DFT results

| compound | system | method | remark | result |
|---|---|---|---|---|
| dissociation step *Ir(CH2CHCH2)(CH2CCH2) → *Ir(CH2CHCH2) + *CH2CCH2 on the (111) facet of Ir | - | RPBE//rev-vdW-DF2 | this method puts whole depositions too far uphill | ΔE_rxn (species adsorbed separately) -0.15 eV |
| gas-phase reaction HfCpCl3 + SiH(NH2)3 → HfHCpCl2 + SiCl(NH2)3 | second reactant: a molecular model of a hydride on nitride; surface modeled: silicon nitride | ωB97X-D3(BJ) | - | entropy of reaction at 298 K and 1 bar -4.0 J/(mol K); change in zero-point energy on reaction -3.5 kJ/mol |
| Y,Ta-codoped polar orthorhombic ZrO2 (Pca2₁) with 6.25% Y and 6.25% Ta on the cation sites | fully relaxed, one Zr28Y2Ta2O64 special quasirandom structure (SQS), single-domain, x_1 along the long axis and x_3 along P, with P referenced to fluorite | r2SCAN+rVV10 | not checked against measurements | piezoelectric strain constant d33 -2.8 pm/V; piezoelectric strain constant d31 -2.8 pm/V; piezoelectric strain constant d32 -2.9 pm/V; piezoelectric strain constant d15 -2.8 pm/V; piezoelectric strain constant d24 8.8 pm/V; d33,f piezo coefficient of a clamped thin film (c-axis direction) -4.65 pm/V |
| surface reaction H2O* + Cl* ⟶ HCl* + OH* on the Co(0001) slab | - | rev-vdW-DF2 | - | r(O···H) of the scissile bond in the transition structure 2.09 Å; transition-state H–Cl distance for the bond being formed 1.31 Å; imaginary frequency of the transition state (magnitude, rigid slab) 216 cm^-1; net charge on the adsorbate at the saddle point (Bader partitioning) -0.61 e; ZPE correction to E_a,fwd -0.13 eV |
| isolated neutral Cd–Cd diatomic system | lowest electronic state identified | scalar-relativistic r2SCAN | - | highest occupied molecular orbital energy at a separation of 0.8 Å -5.68 eV; highest occupied molecular orbital energy at a separation of 0.9 Å -6.44 eV; highest occupied molecular orbital energy at a separation of 1 Å -5.73 eV; highest occupied molecular orbital energy at a separation of 1.1 Å -5.75 eV; highest occupied molecular orbital energy at a separation of 1.2 Å -5.06 eV; highest occupied molecular orbital energy at a separation of 1.3 Å -4.45 eV |
| COH adsorbed at the (011) face of PtSi with Si termination (axis convention b < a < c) | - | rev-vdW-DF2 | the surface itself rearranges | smallest bond length between C of the adsorbate and Si of the surface 1.89 Å; d_C–O of the adsorbed species 1.33 Å; d_O–H of the adsorbed species 0.98 Å |
| a-InGaZnO (In:Ga:Zn = 10:1:1) | random atom, defectless | r2SCAN ΔSCF | not checked against measurements; a learned potential made the glass | 1σ spread of the Zn 2p core-level binding-energy shift over 8 sites 0.22 eV; mean shift in Zn 2p core-electron binding energy (ΔCEBE) across the 5 sites whose first coordination shell is 4 O, measured from the Zn average in the defect-free film 0.05 eV; mean shift in Zn 2p core-electron binding energy (ΔCEBE) across the 3 sites whose first coordination shell is 5 O, measured from the Zn average in the defect-free film -0.06 eV |
| decomposition of surface-bound MoO2Cl2 to surface-bound MoO2Cl and Cl on Mo(110) with 3.6 coadsorbed C2H5 per nm² | 1.12 nm² surface supercell | harmonic transition-state theory on rev-vdW-DF2 | this method missed its lab check on clean surfaces' barriers; it may split as it lands; no saddle, and the path may rise further; may be too fast, as any rise to the separated fragments isn't counted | log10(k_f/s⁻¹) at 200 °C 11.2; log10(k_f/s⁻¹) at 300 °C 11.5; log10(k_f/s⁻¹) at 400 °C 11.7 |
| reaction cyclo[CCCHCHCH]* → CHCHCHCC* on Al-terminated RuAl(100) precovered with 5.6 Cl per nm² | 1.07 nm² surface supercell | rev-vdW-DF2 | not checked against measurements; the layer rearranges into a higher form than its reference, and a lower one may exist; the surface itself rearranges; the search may have missed a lower arrangement of the layer | ΔE_rxn (species adsorbed separately) 0.83 eV |
| dissociative ionization of gaseous SnH3(SiH3) by electron impact to give SnH3 + SiH3⁺ + 2 e⁻ | - | PBE0-D3(BJ)//ωB97X-D3(BJ) | not checked against measurements | reaction threshold energy from thermochemistry at 0 K 11.01 eV |
| O interstitial in 5:1:3 (In:Ga:Zn) amorphous In-Ga-Zn oxide | E_F = E_CBM, μ = ½E(O2) | DD-PBE0 | a learned potential made the glass; not checked against measurements, and a related check on crystals missed | site-to-site variation (standard deviation) of ΔH_f for the defect with charge 0 0.22 eV; site-to-site variation (standard deviation) of ΔH_f for the defect with charge -2 0.42 eV |
| w-GaN:Gd with Gd at 8.33% of cation sites | (0001) film, in-plane biaxial strain -2%, a single quasi-random Ga44Gd4N48 configuration | DFT-PBEsol | not checked against measurements | electromechanical coupling factor kt² 1.2 % |